Crystal	Symmetry	Method	Remark	Result
ordered MoOBr0.5Cl3.5	P1	r2SCAN+D3(BJ)	doubtful	directional harmonic mean hole mass ⟨1/mh*⟩⁻¹ 7.733 mₑ
PdRb2SeTe	Imm2	LDA	-	directional harmonic mean hole mass ⟨1/mh*⟩⁻¹ 0.862 mₑ
K2SrCd2S4 (potassium strontium cadmium sulfide)	C2/m	r2SCAN	doubtful	directional harmonic mean hole mass ⟨1/mh*⟩⁻¹ 1.064 mₑ
ScInCdSe3 (scandium indium cadmium selenide)	Cmcm	PBEsol	doubtful	directional harmonic mean hole mass ⟨1/mh*⟩⁻¹ 0.425 mₑ
BCu2GaS4	I-4	PBEsol	-	directional harmonic mean hole mass ⟨1/mh*⟩⁻¹ 0.865 mₑ; polycrystalline shear modulus in the Voigt-Reuss-Hill approximation 48.42 GPa; Hill-averaged Young's modulus 125.8 GPa; ω_max(Γ) of the simulation cell 610.1 1/cm; mixing energy relative to CuBS2 and CuGaS2 in the I-42d structure 9.103 meV per atom; ν_VRH 0.299
ordered In0.8Al0.2P0.8As0.2	I-4m2	SCAN+rVV10	-	directional harmonic mean hole mass ⟨1/mh*⟩⁻¹ 0.191 mₑ
In2GaAl3P6 (indium gallium aluminum phosphide)	P-4m2	r2SCAN	-	directional harmonic mean hole mass ⟨1/mh*⟩⁻¹ 0.295 mₑ
ordered Cs0.5K0.5LiSnS2	Cm	r2SCAN+D3(BJ)-ATM	-	directional harmonic mean hole mass ⟨1/mh*⟩⁻¹ 1.442 mₑ
Pb5SSe3Te	R3m	r2SCAN	doubtful	directional harmonic mean hole mass ⟨1/mh*⟩⁻¹ 0.145 mₑ
Pb2CdSnS4	R3m	PBEsol	doubtful: the gap is so narrow that the bands may be inverted	directional harmonic mean hole mass ⟨1/mh*⟩⁻¹ 0.257 mₑ
FGaO4W	P4/nmm	PBEsol	-	directional harmonic mean hole mass ⟨1/mh*⟩⁻¹ 2.224 mₑ; polycrystalline shear modulus in the Voigt-Reuss-Hill approximation 46.74 GPa; Hill-averaged Young's modulus 121.5 GPa; C11 223.0 GPa; C12 82.06 GPa; C13 60.25 GPa
Cl6CsGeK	F-43m	LDA	doubtful	directional harmonic mean hole mass ⟨1/mh*⟩⁻¹ 1.662 mₑ
CaAg2SnSe4	I-4	r2SCAN	doubtful	directional harmonic mean hole mass ⟨1/mh*⟩⁻¹ 0.800 mₑ
TiGe3C4	P3m1	LDA	-	directional harmonic mean hole mass ⟨1/mh*⟩⁻¹ 0.534 mₑ
ordered Al0.25Ga0.75Te0.25Se0.5S0.25	Pm	HSE06+D3(BJ)	-	directional harmonic mean hole mass ⟨1/mh*⟩⁻¹ 0.330 mₑ; polycrystalline shear modulus in the Voigt-Reuss-Hill approximation 21.38 GPa; Hill-averaged Young's modulus 53.22 GPa; ω_max(Γ) of the simulation cell 442.3 1/cm; mixing energy relative to Ga4TeSe2S and Al4TeSe2S in the Pm structure 3.394 meV per atom; ν_VRH 0.244
BeHg2Te3 (beryllium mercury telluride)	Cmc21	PBEsol	-	directional harmonic mean hole mass ⟨1/mh*⟩⁻¹ 0.122 mₑ; polycrystalline shear modulus in the Voigt-Reuss-Hill approximation 19.88 GPa; Hill-averaged Young's modulus 52.29 GPa; ν_VRH 0.315; isotropic aggregate VP 3.146 km s⁻¹
ordered ZrPtGe0.5Si0.5	R3m	PBEsol	-	directional harmonic mean hole mass ⟨1/mh*⟩⁻¹ 0.442 mₑ; polycrystalline shear modulus in the Voigt-Reuss-Hill approximation 66.29 GPa; Hill-averaged Young's modulus 175.2 GPa; C11 258.9 GPa; C12 120.2 GPa
ordered Si0.25Ge0.75SSe	P1	r2SCAN+D3(BJ)-ATM	-	directional harmonic mean hole mass ⟨1/mh*⟩⁻¹ 1.024 mₑ
BaAg2SiS3Se	Cm	HLE16	-	directional harmonic mean hole mass ⟨1/mh*⟩⁻¹ 0.711 mₑ
MgSnAsSb	R3m	r2SCAN	-	directional harmonic mean hole mass ⟨1/mh*⟩⁻¹ 0.137 mₑ
KO5SbZr	C2/c	PBEsol	doubtful	directional harmonic mean hole mass ⟨1/mh*⟩⁻¹ 0.732 mₑ
CdBe6S7	R3m	r2SCAN	-	directional harmonic mean hole mass ⟨1/mh*⟩⁻¹ 0.748 mₑ
Al3Ga2InS3Se3	P31m	LDA	-	directional harmonic mean hole mass ⟨1/mh*⟩⁻¹ 0.389 mₑ; mixing energy relative to GaAlSeS and InAlSeS in the P3m1 structure 1.367 meV per atom; polycrystalline shear modulus in the Voigt-Reuss-Hill approximation 20.32 GPa; Hill-averaged Young's modulus 51.37 GPa; ω_max(Γ) of the simulation cell 427.1 1/cm; ν_VRH 0.264
Ca4N2HBr	R-3m	TASK	doubtful	directional harmonic mean hole mass ⟨1/mh*⟩⁻¹ 3.361 mₑ
ordered SrLuCuSe1.5S1.5	Cm	PBEsol	-	directional harmonic mean hole mass ⟨1/mh*⟩⁻¹ 0.471 mₑ; polycrystalline shear modulus in the Voigt-Reuss-Hill approximation 31.33 GPa; Hill-averaged Young's modulus 79.83 GPa; ω_max(Γ) of the simulation cell 287.1 1/cm; mixing energy relative to SrLuCuSe3 and SrLuCuS3 in the Cmcm structure 3.520 meV per atom; ν_VRH 0.274
ordered Hg0.75Zn0.25S0.75Se0.25	P3m1	mTASK	-	directional harmonic mean hole mass ⟨1/mh*⟩⁻¹ 0.232 mₑ
TiSiO4	I-4	WC	doubtful	directional harmonic mean hole mass ⟨1/mh*⟩⁻¹ 1.525 mₑ
ordered Mg0.6Zn0.4Se0.4Te0.6	Imm2	mBJ	-	directional harmonic mean hole mass ⟨1/mh*⟩⁻¹ 0.551 mₑ
Mg2Hf3GeO10	Cm	r2SCAN	doubtful	directional harmonic mean hole mass ⟨1/mh*⟩⁻¹ 1.142 mₑ
CdHg2ZnSTe3	Amm2	HISS	-	directional harmonic mean hole mass ⟨1/mh*⟩⁻¹ 0.163 mₑ; mixing energy relative to Cd3ZnSTe3 and Hg3ZnSTe3 in the Amm2 structure 10.17 meV per atom
ordered BeCdS0.5Te1.5	P-4m2	MS0	-	directional harmonic mean hole mass ⟨1/mh*⟩⁻¹ 0.298 mₑ
LiTiIrSn	F-43m	PBEsol	-	directional harmonic mean hole mass ⟨1/mh*⟩⁻¹ 0.802 mₑ; polycrystalline shear modulus in the Voigt-Reuss-Hill approximation 73.50 GPa; Hill-averaged Young's modulus 190.8 GPa; C11 217.9 GPa; C12 126.7 GPa